DFT results

PBE predicts that TaNbC2 (space group P-6m2) has a density of states within about 0.2 eV of the Fermi level of 0.809 states/eV per atom and a mean Fermi velocity of 3.406 10⁵ m/s.
PW91 gives WC-type MoN (space group P-6m2) a density of states within about 0.2 eV of the Fermi level of 0.561 states/eV per atom and a mean Fermi velocity of 6.127 10⁵ m/s.
r2SCAN+D4 predicts that the (110) surface of NaBi (space group P4/mmm) (4.8 Å film) has a density of states within about 0.2 eV of the Fermi level of 0.253 states/eV per atom.
LDA predicts that a (100) film of Co$_{4}$Pd$_{3}$ (~10 Å thick ({211} of the parent cubic lattice)) has a density of states within about 0.2 eV of the Fermi level of 1.098 states/eV per atom, a spin polarisation near the Fermi level of -70.38 % and a largest spin moment on one atom of 1.856 μB.
PBEsol predicts that the hexagonal NiSe(10$\bar{1}$0) surface (d$_{slab}$ = 9.5 Å) has a density of states within about 0.2 eV of the Fermi level of 0.667 states/eV per atom.
PBE gives the beta-WP$_{2}$(010) surface (d$_{slab}$ = 22.3 Å) a density of states within about 0.2 eV of the Fermi level of 0.283 states/eV per atom.
r2SCAN predicts that Co$_{2}$Cu (space group P2/m, #10) has a density of states within about 0.2 eV of the Fermi level of 0.662 states/eV per atom, a spin polarisation near the Fermi level of -59.78 % and a largest spin moment on one atom of 1.951 μB.
PBE gives the (010) surface of PtNiGeSi (space group Pmc21) (11.8 Å film) a density of states within about 0.2 eV of the Fermi level of 0.484 states/eV per atom.
PBE predicts that Nb2AsP (space group Imm2) (remark: doubtful) has a density of states within about 0.2 eV of the Fermi level of 0.182 states/eV per atom.
optB88-vdW gives a sheet of alpha-TiCl3 (space group R-3) (1 layer) a density of states within about 0.2 eV of the Fermi level of 0.729 states/eV per atom, a spin polarisation near the Fermi level of 99.99 % and a largest spin moment on one atom of 0.926 μB.
PBEsol predicts that a (100) film of ReCoB (~8 Å thick) has a density of states within about 0.2 eV of the Fermi level of 0.841 states/eV per atom.
PBEsol predicts that SnGe (space group R-3m) (remark: doubtful) has a density of states within about 0.2 eV of the Fermi level of 0.047 states/eV per atom.